Calculated properties

Crystal; Symmetry; System; Method; Mean distance from C to 3 O neighbours (for the defect's C) [Å]
α-Al2O3; R-3c; C on Al's site next to Ge on Al's site, charge 0, C3 symmetry; HSE06 at r2SCAN's lattice; 1.484
monoclinic ZrO2; P21/c; C on O's site next to Ca on Zr's site, charge +4, at a 3-fold site of O, C1 symmetry; HSE06 at r2SCAN's lattice; 1.274